r2SCAN predicts that Fe on the Cr site (Fe_Cr) in GaCrTa (C2/m) (1 in 12) (remark: doubtful) has a DOS within ~0.4 eV of E_F of 0.686 states/eV per atom, a spin polarization ratio near the Fermi energy of 1.18 %, a total magnetic moment per cell of 4.416 Bohr magnetons and a largest local magnetic moment (spin contribution) of 2.429 Bohr magnetons.
PBEsol gives Ta on the Nb site (Ta_Nb) in Nb3CaBa4O12 (Im-3m) (1 in 6) a DOS within ~0.4 eV of E_F of 0.251 states/eV per atom.
r2SCAN-L gives neutral antisite Sn on the Au sublattice (Sn_Au) (next to 1 Au, 1 In and 6 Sn) in Sn2In3Au4Sb (P3m1) (30-atom cell) a DOS within ~0.4 eV of E_F of 0.387 states/eV per atom.
OFR2 predicts that Ga on the Al site (Ga_Al) in AlWNb6 (Pm-3) (1 in 4) has a DOS within ~0.4 eV of E_F of 0.820 states/eV per atom.
LDA predicts that Ru substituting for Rh (next to 6 Co and 6 Rh) in Rh2Co3 (P-6m2) (25% Ru) has a DOS within ~0.4 eV of E_F of 1.269 states/eV per atom, a spin polarization ratio near the Fermi energy of -6.29 %, a total magnetic moment per cell of 8.618 Bohr magnetons and a largest local magnetic moment (spin contribution) of 1.602 Bohr magnetons.
r2SCAN+D3(BJ) gives Pt8Ba4AsP3 (C222) a DOS within ~0.4 eV of E_F of 0.338 states/eV per atom and an excess enthalpy over a mechanical mixture of I41/amd BaPt2P and I41/amd BaPt2As of -4.017 meV per atom.
PBEsol gives Ca on the Ba site (Ca_Ba) (site 1 of 2) in Ru2Ba3NaO9 (P-3m1) (1 in 6) a DOS within ~0.4 eV of E_F of 0.620 states/eV per atom.
PBEsol predicts that Hf4SiC2 (Cmcm) has a DOS within ~0.4 eV of E_F of 0.406 states/eV per atom, a Voigt–Reuss–Hill shear modulus of 114.2 GPa, a Hill-averaged Young's modulus of 284.3 GPa, an ω_max(Γ) of the simulation cell of 600.8 cm^-1, a Poisson's ratio (Voigt–Reuss–Hill average) of 0.245 and an isotropic aggregate V_P of 5.304 km s⁻¹.